Computed values

* (0001) surface of β-Si3N4 with NH2 and NH coverages of 6.0 and 6.0 nm⁻², N atom (in F5H5HfN3W; bonded to 3 H and Hf; donating an H bond to F, donating an H bond to N) of the adsorbed product of the step Hf-N-H* + WF6 → Hf-N-WF5* + HF (earlier: HfCl4 binds at N-H and loses Cl as HCl, then NH3 replaces the grafted group's Cl with NH2, releasing HCl (three times)), surface coverage 0.67 nm⁻²: r2SCAN ΔSCF on r2SCAN+rVV10 geometries (remark: not checked against measurements; the product may have lower forms) N 1s binding energy shift relative to N bonded to 3 H in gas-phase NH3 -1.57 eV, initial-state part of BE(N 1s) − BE(1s of N bonded to 3 H in NH3 gas) 0.41 eV, electronic relaxation part of the nitrogen 1s XPS shift, referenced to N attached to 3 H in NH3 vapour -1.98 eV
* Si(100)-2×1 surface saturated with H–Si–Si–OH dimers, all oriented the same way within a row, N atom (in N2, which has no bond to the surface; bonded to N; one of 2 alike) of reacted N2O (split into N2 (with no bond to the surface) and O (on Si)), surface coverage 0.85 nm⁻²: PBEsol ΔSCF on r2SCAN+rVV10 geometries (remark: not checked against measurements; other products may be lower; less sure, as electrons probably drifted into a level that the hole pulls down; a charge-transfer final state, so the main line may lie higher) ΔE_B(N 1s) relative to N-bound N in N2O gas -2.84 eV
* silanol-terminated SiO2 (α-cristobalite, (101) face) with 4.9 single ≡Si–OH sites per nm², N atom (in C4H14N3Zr; bonded to 2 C and Zr; one of 2 alike) of the adsorbed product of the step O-Zr(NMe2)3* + NH3 → O-Zr(NH2)(NMe2)2* + HNMe2 (earlier: Zr(NMe2)4 binds at O-H and loses NMe2 as HNMe2), surface coverage 0.61 nm⁻²: r2SCAN ΔSCF on r2SCAN+rVV10 geometries (remark: not checked against measurements; the product may have lower forms) binding-energy shift of the N 1s photoelectron peak relative to the N site bonded to 2 C and Zr in the gas-phase TDMAZ precursor 0.17 eV, initial-state ΔBE of N 1s (reference: N bonded to 2 C and Zr in Zr(NMe2)4 vapor) 0.65 eV, final-state (screening) part of the N 1s shift (relative to N bonded to 2 C and Zr in gaseous Zr(NMe2)4) -0.48 eV
* SiO2-on-GaN heterostructure with (1-100) substrate orientation, N atom (bonded to 1 H at 1.02 Å and 3 Ga at 1.95 to 1.96 Å; 0.7 Å into the GaN from the interface) in a stack: PBEsol ΔSCF on HSE06 geometries (remark: atoms' shifts narrowly missed their lab check; one small model of the interface) E_B − ⟨E_B⟩ for N 1s (average taken inside the GaN) 0.96 eV, N 1s core-level shift in the initial-state approximation, referenced to the mean line inside the GaN 0.33 eV, final-state part of the N 1s CLS (vs. GaN interior mean) 0.63 eV
* hydroxylated monoclinic HfO2(-111), with 2.3 terminal OH and 2.3 bridging OH per nm², N atom (in C6H15HfN2; bonded to 2 C and Hf, and to Hf of the surface; N-C 1.47 to 1.49 Å, N-Hf 2.16 Å, N-surface Hf 2.49 Å) of the adsorbed product of the step O-Hf(NEtMe)3* → O-Hf(NEtMe)(NMeCHMe)* + HNEtMe (earlier: Hf(NEtMe)4 binds at O-H and loses NEtMe as HNEtMe), coverage 0.76 per nm²: PBEsol ΔSCF on r2SCAN+rVV10 geometries (remark: not checked against measurements; the product may have lower forms) change in N 1s binding energy from its value for N bonded to 2 C and one Hf in tetrakis(ethylmethylamido)hafnium(IV) vapour 0.45 eV
* cubic Y2O3, complex formed by a N atom occupying an O lattice site and H at an interstitial site (N(O)–H(i)), charge 0, atom: N with 1 H at 1.03 Å, 4 Y at 2.31 to 2.39 Å and 1 O at 2.96 Å, part of the defect: r2SCAN ΔSCF (remark: such values missed their lab check) N 1s core-level shift with respect to N_O in the -1 charge state 2.13 eV, initial-state contribution to the N 1s core-level shift relative to substitutional N on the O site in charge state -1 1.51 eV, core-hole screening contribution to the N 1s binding-energy shift with respect to substitutional N_O with charge -1 0.62 eV
* alpha-Al2O3 [R-3c, rhombohedral], N at an interstitial site (N(i)), charge -1, atom: N with 1 O at 1.50 Å and 3 Al at 1.84 to 1.90 Å, part of the defect: PBEsol ΔSCF on r2SCAN geometries (remark: such values missed their lab check) N 1s core-level shift with respect to N_O in the -1 charge state 1.95 eV
* clean TiN(100), N atom (in C2H6N; bonded to 2 C, and to Ti of the surface) of the adsorbed product of the step HfCp(NMe2)3 → Hf(C5H5)(NMe2)2* + NMe2*, surface coverage 0.86 nm⁻²: PBEsol ΔSCF on r2SCAN+rVV10 geometries (remark: not checked against measurements; the program warned about the relaxation's electronic state; the product may have lower forms; the hole is probably overscreened in this small cell) N 1s CLS (ref.: N bonded to 2 C and Hf in HfCp(NMe2)3 gas, WF of adsorbate-free surface added) -2.22 eV
* Si3N4/GaN stack with interfaces on the polar GaN faces, N atom (bonded to 2 Si at 1.77 to 1.80 Å and 1 Ga at 1.99 Å; 2.7 Å from the defect's centre; 1.3 Å into the amorphous Si3N4 from the interface at the Ga face (0001) of GaN) at an N vacancy (charge +1; 1.5 Å into the amorphous Si3N4 from the interface at the Ga face (0001) of GaN) in a stack: HSE06 ΔSCF (remark: atoms' shifts narrowly missed their lab check; one small model of the interface; a bond of the stack has broken) ΔBE (N 1s, same atom, with defect minus without) -1.35 eV
* uncovered (111) face of rhodium, N atom (bonded to 2 H and C, and to Rh of the surface) of intact adsorbed MeNH2, surface coverage 1.01 nm⁻²: r2SCAN ΔSCF on r2SCAN+rVV10 geometries (remark: not checked against measurements) core-level N 1s binding-energy shift (relative to N bonded to 2 H and C in gaseous MeNH2, after adding the adsorbate-free surface's work function) -0.06 eV, initial-state part of the N 1s shift (relative to N bonded to 2 H and C in gaseous MeNH2, after adding the adsorbate-free surface's work function) 3.29 eV, final-state (screening) part of the N 1s shift (relative to N bonded to 2 H and C in gaseous MeNH2, after adding the adsorbate-free surface's work function) -3.35 eV
* clean AlN(10-10), N atom (in C2H6N; bonded to 2 C, and to Al of the surface) of the adsorbed product of the step SiMe3(NMe2) → SiMe3* + NMe2*, surface coverage 1.08 nm⁻²: r2SCAN ΔSCF on r2SCAN+rVV10 geometries (remark: not checked against measurements; the product may have lower forms) N 1s CLS (reference: N bonded to 2 C and 1 Si in gaseous TMSDMA) -1.54 eV, initial-state N 1s binding-energy shift vs. N bound to 2 C and Si in gas-phase (dimethylamino)trimethylsilane (DMATMS) -0.26 eV, N 1s binding energy shift due to final-state screening (reference: nitrogen attached to 2 C and one Si in an isolated SiMe3(NMe2) molecule) -1.28 eV
* hydroxylated monoclinic ZrO2 (-111) facet with 4.5 μ-OH groups per nm², N atom (in C4H13N2OZr; bonded to 2 C and Zr, and to Zr of the surface) of the adsorbed product of the step O-Zr(NMe2)3* + H2O → O-Zr(NMe2)2(OH)* + HNMe2 (earlier: Zr(NMe2)4 binds at O-H and loses NMe2 as HNMe2), surface coverage 0.75 nm⁻²: HSE06 ΔSCF on r2SCAN+rVV10 geometries (remark: not checked against measurements; the product may have lower forms) binding-energy shift of the N 1s photoelectron peak relative to the N site bonded to 2 C and Zr in the gas-phase TDMAZ precursor -0.19 eV
* (0001) face of ruthenium with 25% of its hcp hollows filled by oxygen in a 2×2 superstructure, N atom (bonded to 2 N, and to 2 Ru of the surface) of intact adsorbed benzotriazole, surface coverage 0.99 nm⁻²: PBEsol ΔSCF on r2SCAN+rVV10 geometries (remark: not checked against measurements) core-level N 1s binding-energy shift (relative to N bonded to 2 N in gaseous benzotriazole, after adding the adsorbate-free surface's work function) -0.27 eV
* Si3N4 on the polar faces of Al0.25Ga0.75N, N atom (bonded to 3 Ga at 1.88 Å; 5.6 Å from the defect's centre; 0.8 Å into the Al0.25Ga0.75N from the interface at the N face (000-1) of Al0.25Ga0.75N) at an N vacancy (charge -1; 2.3 Å into the amorphous Si3N4 from the interface at the N face (000-1) of Al0.25Ga0.75N) in a stack: PBEsol ΔSCF on HSE06 geometries (remark: atoms' shifts narrowly missed their lab check; one small model of the interface; includes a wider rearrangement of the stack; a bond of the stack has broken) ΔBE (N 1s, same atom, with defect minus without) -0.16 eV, initial-state contribution to the N 1s core-level shift relative to the same atom without the defect -0.18 eV, final-state (screening) contribution to the N 1s binding energy shift relative to the same atom in the defect-free structure 0.02 eV
* hexagonal GaN, complex formed by a Mg atom occupying a Ga lattice site and H at an interstitial site (Mg(Ga)–H(i)), charge 0, atom: N with 3 Ga at 1.91 to 1.92 Å and 1 Mg at 2.02 Å, 2.0 Å from the defect: r2SCAN ΔSCF (remark: such values missed their lab check) E_B(N 1s) − E_B(N 1s, perfect crystal) -0.60 eV, N 1s initial-state CLS vs. defect-free bulk -0.73 eV, final-state term of the N 1s CLS (referenced to the defect-free bulk) 0.13 eV
* structural model 2 of the SiO2 film on Si3N4, N atom (bonded to 3 Si at 1.71 to 1.78 Å; 1.8 Å from the defect's centre; 0.6 Å into the amorphous Si3N4 from the interface) at a Si dangling bond (backed by three N) (charge 0; spin moment 1 μB; 2.3 Å into the amorphous Si3N4 from the interface) in a stack: r2SCAN ΔSCF on HSE06 geometries (remark: atoms' shifts narrowly missed their lab check; one small model of the interface; the mean of any spin-split line) ΔBE (N 1s, same atom, with defect minus without) -0.09 eV
* Si(001) with an overlayer of Si4O5N2, N atom (bonded to 1 B at 1.53 Å and 2 Si at 1.70 to 1.72 Å; bonded to the added B; 2.1 Å into the amorphous Si4O5N2 from the interface) at a Si dangling bond (backed by two N and one O) with B in place of the Si (charge 0; 1.6 Å into the amorphous Si4O5N2 from the interface) in a stack: HSE06 ΔSCF (remark: atoms' shifts narrowly missed their lab check; one small model of the interface) ΔBE (N 1s, same atom, with defect minus without) -0.04 eV
* wurtzite ZnO, complex formed by an In atom occupying a Zn lattice site and a N atom occupying an O lattice site (InZn–NO), charge 0, atom: N with 3 Zn at 1.93 Å and 1 In at 2.04 Å, part of the defect: PBEsol ΔSCF on r2SCAN geometries (remark: such values missed their lab check) N 1s core-level shift with respect to N_O in the -1 charge state 0.85 eV
* clean RuAl(110), N atom (bonded to 2 Ru and Al of the surface) of reacted NO (split into N (on Al and Ru) and O (on Al and Ru)), surface coverage 1.00 nm⁻²: RPBE ΔSCF on r2SCAN+rVV10 geometries (remark: not checked against measurements; other products may be lower) nitrogen 1s core-electron binding energy shift (ΔCEBE) from N bonded to 3 H in gaseous NH3, after addition of the work function of the surface without adsorbate -3.97 eV
* Ir(111), with a quarter layer of O in fcc hollows (2×2), N atom (bonded to 3 Ir of the surface) of adsorbed atomic N, coverage 0.98 per nm²: PBEsol ΔSCF on r2SCAN+rVV10 geometries (remark: not checked against measurements) nitrogen 1s core-electron binding energy shift (ΔCEBE) from N bonded to 3 H in gaseous NH3, after addition of the work function of the surface without adsorbate -2.35 eV
* uncovered (110) face of molybdenum, N atom (bonded to 2 C and Si, and to Mo of the surface) of intact adsorbed SiH3(NiPr2), surface coverage 0.89 nm⁻²: r2SCAN ΔSCF on r2SCAN+rVV10 geometries (remark: not checked against measurements; at best metastable, as a reacted form is lower) N 1s XPS chemical shift vs. N bonded to 2 C and Si in the free SiH3(NiPr2) molecule, corrected by adding the work function of the surface without the adsorbate -0.36 eV, initial-state part of the N 1s shift (relative to N bonded to 2 C and Si in gaseous SiH3(NiPr2), after adding the adsorbate-free surface's work function) 2.24 eV, final-state (screening) part of the N 1s shift (relative to N bonded to 2 C and Si in gaseous SiH3(NiPr2), after adding the adsorbate-free surface's work function) -2.60 eV
* clean NiAl(110), N atom (bonded to 2 C and Si, and to Al of the surface) of intact adsorbed SiH3(NMe2), surface coverage 1.08 nm⁻²: PBEsol ΔSCF on r2SCAN+rVV10 geometries (remark: not checked against measurements) core-level N 1s binding-energy shift (relative to N bonded to 2 C and Si in gaseous SiH3(NMe2), after adding the adsorbate-free surface's work function) -0.28 eV
* uncovered (111) face of copper, N atom (bonded to H and 2 C) of intact adsorbed imidazole, surface coverage 1.14 nm⁻²: RPBE ΔSCF on r2SCAN+rVV10 geometries (remark: not checked against measurements; the hole is probably overscreened in this small cell; a charge-transfer final state, so the main line may lie higher) core-level N 1s binding-energy shift (relative to N bonded to H and 2 C in gaseous imidazole, after adding the adsorbate-free surface's work function) -0.40 eV